* ordered Sn₀.₅Ge₀.₅C₇ (Amm2): DFT (PBE) computed band gap 1.9 eV
* Ni₉Pt₂Fe (Cmmm): DFT-LDA computed band gap 0.0 eV
* ordered Ge₀.₂Si₀.₈ (Cm), +0.5% biaxial strain parallel to (100): PBE0@PBE computed band gap 1.7 eV; vs expt.: Ge0.2Si0.8 (alloy, amorphous): optical gap = 1.62 eV (film, hydrogenated (a-Si1-xGex:H), glow discharge)
* calomel (HgCl): DFT-LDA computed band gap 2.2 eV; vs expt.: band gap = 3.5 eV
* RbInS2 (I4/mcm): WC computed band gap 2.1 eV
* BCT-ZnO, +2% biaxial strain parallel to (001): DFT (r2SCAN) computed band gap 1.1 eV; vs expt.: unstrained ZnO (wurtzite, P63mc): band gap = 3.2 eV
* calcite-type VBO₃, AFM stacking of FM (0001) layers: rSCAN computed band gap 1.0 eV
* Na₃F₂Cl (Immm), ordered Immm structure: DFT (PBEsol) computed band gap 4.7 eV
* ordered Ge₀.₅Si₀.₅O₂ (Cmmm), +2.4% axial strain in the [100] direction: HSE03 computed band gap 4.3 eV
* FeSc₃C₄ (Immm): DFT (PBE) computed band gap 0.0 eV; vs expt.: band gap = 0 eV (a metal, no gap)
* Cu₄CoIrMoW (Amm2), +1% biaxial strain parallel to (001): DFT (r2SCAN) computed band gap 0.0 eV
* HfSi₂N₄ (Cc), uniaxial [100] strain of -3.6%, laterally clamped: PBE0@PBE computed band gap 3.8 eV
* Pb₂Sr₂O₃S (Fmm2), +1.6% biaxial (001) strain at constant perpendicular cell length: r2SCAN+rVV10 computed band gap 0.8 eV
* BaGeF6 (R-3m), +0.8% biaxial strain in the (0001) plane: hybrid DFT (HSE06) computed band gap 7.9 eV
* SnHfO3 (Pm-3m), at 12 GPa: GLLB-SC computed band gap 3.4 eV
* Ag₉Ni (P6̄m2): DFT (PBEsol) computed band gap 0.0 eV
* Al₇PAs₆ (R3m): PBE0+D3(BJ) computed band gap 2.8 eV
* KScF4 (I-4m2): revPBE computed band gap 6.2 eV
* ordered CdS₀.₂₅Te₀.₇₅ (Pmm2), constrained to the Hg₄STe₃ lattice: PBE0 computed band gap 2.0 eV
* HfSnO4 (Cmmm), -2.4% uniaxial strain along [001]: GW (G0W0 from PBE) computed band gap 4.1 eV
* NiCoGeSi (Pmn2₁), +1.2% axial strain in the [010] direction: DFT-LDA computed band gap 0.0 eV
* GeSi3O8 (Pmmm), -1% uniaxial strain along [001]: PBE0@PBE computed band gap 6.8 eV
* Zn₂Hg₂S₃Te (P3m1), shear strain of +6.75% between the [11̄00] and [0001] directions: hybrid DFT (HSE06) (remark: doubtful: the step to a band edge, which was taken from another method's bands, may not hold here) computed band gap 0.0 eV
* Mg2SSe (P-4m2): WC computed band gap 2.6 eV